Simulation summary

Q: What does PET-OMat-S (machine-learned potential) give for Hf4FePt (P4/mcc, tetragonal)?
A: The minimum optical phonon frequency ω_min at the Γ point (imaginary modes negative) is 62.46 cm⁻¹.

Task: estimate the DFT (PBEsol) result for La4YSe5 (I4/m, tetragonal).
Answer: minimum optical phonon frequency ω_min at the Γ point (imaginary modes negative) 64.11 cm⁻¹

Q: What does DFT-LDA give for PdTl2F6 (P-3m1, trigonal)?
A: The minimum optical phonon frequency ω_min at the Γ point (imaginary modes negative) is 55.01 cm⁻¹.

Q: What does EAM (force field) give for NiAu4 (I4/m, tetragonal)?
A: The minimum optical phonon frequency ω_min at the Γ point (imaginary modes negative) is 69.20 cm⁻¹.

Q: What does DFT (PBEsol) give for MgPbSnSe3 (P3m1)?
A: The minimum optical phonon frequency ω_min at the Γ point (imaginary modes negative) is 55.74 cm⁻¹.

Q: What does DFT (PBEsol) give for WRh3 (Pmmn, orthorhombic)?
A: The minimum optical phonon frequency ω_min at the Γ point (imaginary modes negative) is 127.2 cm⁻¹.

Task: estimate the DFT (PBEsol) result for Y2Hf2N3 (C2/m).
Answer: minimum optical phonon frequency ω_min at the Γ point (imaginary modes negative) 112.9 cm⁻¹

Task: estimate the PET-OMat-S (machine-learned potential) result for Au8Ag (I4/mmm, tetragonal).
Answer: minimum optical phonon frequency ω_min at the Γ point (imaginary modes negative) 58.42 cm⁻¹

Task: estimate the EAM (force field) result for Ag2CuAl4 (Imm2, orthorhombic).
Answer: minimum optical phonon frequency ω_min at the Γ point (imaginary modes negative) 48.86 cm⁻¹

Q: What does SevenNet-l3i5 (machine-learned potential) give for Zr2TaMoC4 (R3m, rhombohedral)?
A: The minimum optical phonon frequency ω_min at the Γ point (imaginary modes negative) is 76.42 cm⁻¹.

Q: What does DFT (PBEsol) give for La2IrAg (R-3m, rhombohedral)?
A: The minimum optical phonon frequency ω_min at the Γ point (imaginary modes negative) is 70.35 cm⁻¹.

Q: What does DFT (PBEsol) give for CaP4 (P21/c)?
A: The minimum optical phonon frequency ω_min at the Γ point (imaginary modes negative) is 71.57 cm⁻¹.